First-principles data

Formula	Case	Method	Remark	Result
6-atom Co cluster on bare β-Mo2N(001)	not reacted with the substrate	DFT-PBEsol	the same calculation in r2SCAN+rVV10 missed its lab check; the program warned about an electronic state; the flat form isn't level	energy of the heaped or upright form less the flat-lying form 0.61 eV
CH3CH2CHCH2 adsorbed on Ir(211)	-	detailed balance with unit sticking on RPBE//rev-vdW-DF2	the same calculation in rev-vdW-DF2 missed its lab check on binding energies	log10 of the rate constant for desorption in s⁻¹ at 200 °C 7.0; log10 of the rate constant for desorption in s⁻¹ at 300 °C 8.8; log10 of the rate constant for desorption in s⁻¹ at 400 °C 10.1